Calculated properties

Compound, Symmetry, System, Theory, Remark, Result
H₂ adsorbed on Mo(321) already carrying 7.2 Cl adatoms per square nanometre, -, 1.11 nm² cell, optB88-vdW//rev-vdW-DF2, "a rough estimate, and no saddle", "energy barrier for the molecule to penetrate the adlayer, relative to the gas phase 0.30 eV"
wurtzite aluminum nitride, "P6₃mc, #186", "Ti–O complex (TiAl–ON), charge -1, C1 symmetry, atom: the defect's O, with 3 Al and 1 Ti as neighbours", PBEsol at r2SCAN's lattice, -, Einstein wavenumber ν̃_E in the stiffest direction with the remaining atoms held fixed 596 cm^-1
C, Fd-3m, "Ge on C's site next to O on C's site, charge +2, atom: Ge with 3 C at 1.76 Å and 1 O at 1.82 Å, part of the defect", HSE06 ΔSCF on r2SCAN geometries, such values missed their lab check; one k-point can split like atoms by about 0.3 eV, Ge 2p XPS chemical shift vs. Ge on the C site (q = 0) 3.09 eV
transition state of the gas-phase protolysis TaH2(NH2)Cp2 + NH3 → TaH(NH2)2Cp2 + H2, -, singlet path, ωB97X-D3(BJ), -, breaking Ta–H bond length 2.01 angstrom; Mayer bond order (MBO) of the Ta–H bond being broken 0.42; breaking H–N bond length 1.51 angstrom; Mayer bond order (MBO) of the H–N bond being broken 0.20; interatomic distance R(Ta-N) of the incipient bond 2.16 angstrom; MBO of the forming Ta–N bond 0.77
cubic silver, "Fm-3m, #225", substitutional Ni impurity (NiAg), r2SCAN, -, Ni Bader charge 0.06 e; local magnetic moment on Ni 0 μB; Ω_rel -7.3 Å3; closest Ni-Ag contact 2.84 angstrom
"F-doped amorphous In-Ga-O (one F_O, In:Ga = 1:5)", -, "at an O site originally bonded to Ga at 1.85 Å, Ga at 1.85 Å, Ga at 1.89 Å, Fermi level at the conduction band minimum, against ½F2 and ½O2", HSE06, a learned potential made the glass; not checked against measurements; one site in one model; includes a lasting rearrangement of the glass, "E_form, charge state +1 0.06 eV"
"Al(CH₃)₂Cl* → Al(CH₃)₂* + Cl* on RuAl(100), Al-terminated, 2.5 acac nm⁻² precoverage", -, "1.61 nm² cell, acac: acetylacetonate", RPBE//rev-vdW-DF2, the saddle has no imaginary mode on a rigid slab; it binds differently on the clean surface; the clean surface's cell may differ in width, "ΔE_a,app (covered − clean), with gas-phase reference states 1.14 eV"
gaseous HfCl4(NCMe), -, name: (acetonitrile)tetrachlorohafnium, r2SCAN-D4//ωB97X-D3(BJ), not checked against measurements, vertical electron detachment energy of the rearranged anion 3.51 eV
"indium zinc oxide (amorphous, 1 In per 2 Zn)", -, "Zn atom (bonded to 6 O; to 4 O without the defect; 3.80 Å from the defect) at interstitial H (charge -1; as a hydroxyl; nearest metals Zn at 2.3 Å, In at 2.4 Å, Zn at 2.5 Å, Zn at 2.6 Å and In at 3.1 Å)", LAK on r2SCAN geometries, "such values missed their lab check; a learned potential made the glass; it may ionize in a larger cell; metals trap two of the electrons, and in HSE06 such forms are almost never as stable as charge +1; includes a lasting rearrangement of the glass", ⁶⁷Zn quadrupolar coupling constant C_Q -16.1 MHz
gas-phase proton-transfer reaction Sn(CH₃)₃Cl + HCl → Sn(CH₃)₂Cl₂ + CH₄, -, -, r2SCAN-D4//ωB97X-D3(BJ), -, enthalpy of reaction at 298 K -118.8 kJ/mol
hexagonal lanthanum oxide, -, "substitutional C on the O site (CO), net spin 0 μB at charge +4 and 1 μB at charge +3, in a metastable form at charge +4", r2SCAN, "one charge is never the lowest (negative U); from an extrapolated curve; such barriers missed their lab check, and real ones can be far lower", classical electron capture barrier at charge +4 from the configuration coordinate diagram 0.35 eV
SiH₃CH₃ on Co/Si-terminated CoSi(100) with preadsorbed Cp (1.9 nm⁻²), -, 1.56 nm² cell, rev-vdW-DF2, it may split as it lands, shortest adsorbate-to-substrate Si–Co bond distance 2.30 angstrom; d_min(Si_ads-Si_surf) 2.73 angstrom; shortest adsorbate-to-substrate H–Co bond distance 1.50 angstrom; C–H bond length in the adsorbate 1.10 angstrom; C–Si bond length in the adsorbate 1.89 angstrom; longest Si–H bond in the adsorbed species 1.83 angstrom
GaAlSb2, P-4m2, "Ir on Al's site, an ordered alloy", HSE06, -, "nearest-neighbour Ir–Sb distance, charge state -2 2.55 angstrom; Ir off-site displacement, q = -2 0.17 angstrom"
monoclinic HfO2(001) on amorphous SiO2, -, Hf atom (bonded to 5 O at 1.97 to 2.29 Å; 1.9 Å from the defect's centre; 1.1 Å into the monoclinic HfO2 from the interface) at an O vacancy (charge +1; spin moment 1 μB; 0.7 Å into the monoclinic HfO2 from the interface) in a stack, PBEsol ΔSCF on HSE06 geometries, atoms' shifts narrowly missed their lab check; one small model of the interface; the mean of any spin-split line; the frozen core made Hf's shifts 21% too large in test molecules, ΔE_B(Hf 4f) relative to the average inside defect-free monoclinic HfO₂ 0.24 eV
the second intermediate in the aqueous cleavage of the Si-N bond of Si(NH2)2(OH)-NH2 (a cluster model of silicon nitride) by two HF, -, "3 further explicit waters, etchant at 1 mol/L, its parts already together, associative path; at this point: adduct", ωB97M-V/SMD//B3LYP-D4, -, Wiberg index of the scissile Si–N bond to the leaving group 0.45; intrinsic atomic orbital (IAO) charge on the Si center 1.84 e; IAO partial charge of the leaving nitrogen atom -0.76 e; Si–F Wiberg index for the newly created bond 0.56
InSb (F-43m) with Te on 6.25% of the Sb sites (9.0×10²⁰ cm⁻³), -, "periodic array of neutral dopants, at the undoped r2SCAN+rVV10 lattice", r2SCAN, not checked against measurements, "SOC-induced change in E_F − E_CBM (undoped host, rigid-band approximation, same electron concentration) -0.127 eV"
"GeH(GeH₃)(OH)-GeH₃ as a germanium cluster model, Ge-Ge bond oxidized by H₂O₂(aq) with NH₃(aq)", -, "3 further explicit waters, etchant at 1 mol/L, its parts already together, one-step oxidation", ωB97M-V/C-PCM//B3LYP-D4, this method missed its lab check; ωB97M-V's barriers for Ge and SiGe are far above those from measured etch rates, Gibbs free energy barrier at 25 °C (largest rise from the reactants or any preceding minimum) 108.5 kJ/mol; log10 of the per-bond transition state theory rate in s⁻¹ at 25 °C with 1 M preformed etchant complex -6.2
single aluminum vacancy near the interface of fully strained Al₀.₅Ga₀.₅N on (0001)-oriented GaN, -, "4.1 Å into the Al0.5Ga0.5N from interface 1, the Ga face, (0001), of GaN against Al0.5Ga0.5N, at a site bonded to 4 N, Fermi level at the VBM of GaN, against fcc Al", HISS, one site in one model; the defect moves or rebonds away from this site; a hybrid's energy for a metal is a doubtful reference; not checked against measurements, E_form(q = +2) 8.05 eV
m-hafnium oxide, -, "Y–N complex (YHf–NO), charge -1, spin 1/2, on the O site with 4 Hf at a mean 2.20 Å, about C1 symmetry, nucleus: Y with 6 O at 2.14 to 2.32 Å and 1 N at 2.45 Å, part of the defect, 2.45 Å from the atom with the most spin", r2SCAN on HSE06 geometries, this charge is never the stable one; the isotropic part lacks core polarization, ⁸⁹Y isotropic hyperfine coupling constant -16.1 MHz; ⁸⁹Y uniaxial hyperfine constant (A∥ − a_iso)/2 -6.35 MHz
h-BN, P63/mmc, "Al on B's site next to N on B's site, at the measured lattice, charge -1, spin 1/2, about C1 symmetry, nucleus: N with 2 B at 1.41 Å and 1 Al at 1.80 Å, 3.4 Å from the atom with the most spin", HSE06, "this charge is never the stable one; a lower, rearranged state exists", ¹⁴N principal hyperfine coupling constant (smallest in magnitude) 8.65 MHz; nitrogen-14 hyperfine interaction tensor eigenvalue with the middle absolute value 8.75 MHz; largest-magnitude principal value of the ¹⁴N hyperfine tensor 16.4 MHz; core-polarization correction to the ¹⁴N Fermi-contact hyperfine coupling -2.20 MHz
cubic gallium phosphide, -, "substitutional Os on the Ga site (OsGa), net spin 1 μB at charge 0 and 2 μB at charge -1", HSE06, the spin is unsure; such energies were too low in their lab check, vertical emission energy for radiative electron capture at charge state 0 0.57 eV; vertical photoionisation energy for electron release from charge state -1 0.92 eV; vertical emission energy for recombination of a valence band hole with the defect in charge state -1 1.34 eV; vertical photoionization energy for hole emission from charge state 0 1.69 eV
amorphous InGaZnO_x (In/Ga/Zn molar ratio 2/3/1), -, "O atom (bonded to 3 Ga; 3.91 Å from the defect) at an O vacancy holding one H (charge -1; as H on metal; the missing O was bonded to 1 In, 2 Ga and 1 Zn; nearest metals In at 1.6 Å, Ga at 2.0 Å, Ga at 2.1 Å, Zn at 2.7 Å and Ga at 3.5 Å)", LAK on r2SCAN geometries, "such values missed their lab check; a learned potential made the glass; it may ionize in a larger cell; metals trap two of the electrons, and in HSE06 such forms are almost never as stable as charge +1", ¹⁷O quadrupole coupling C_Q (eQV_zz/h) 5.03 MHz
an α-In2Se3-type monolayer of Al2Se2Te (Se-Al-Se-Al-Te from the bottom), -, "the polar form is the one with its fourfold metal below, in a form with sixfold metals and the middle anion centred (AbCaB), on its own relaxed lattice", LDA, "not checked against measurements; the gap closes away from the polar form, so it's sensitive to the k-mesh", E − E_polar 136.38 meV per 5-atom cell
"thermal ALD of Cu on Cu(111) from [CuCl]3, then chd", -, "doses: 10 Pa for 2 s then 100 Pa for 10 s, with 5 s purges, chd: 1,3-cyclohexadiene", a mean-field microkinetic model on optB88-vdW//rev-vdW-DF2 (worse than guessing on published processes), "this model missed its lab check; growth may be false or begin too cold, as the functionals may put it too far downhill; no growth of Cu", net Cu gain per ALD cycle at a substrate temperature of 100 °C 0.00 atoms/nm²; net Cu gain per ALD cycle at a substrate temperature of 200 °C 0.00 atoms/nm²; net Cu gain per ALD cycle at a substrate temperature of 300 °C 0.00 atoms/nm²; net Cu gain per ALD cycle at a substrate temperature of 400 °C 0.00 atoms/nm²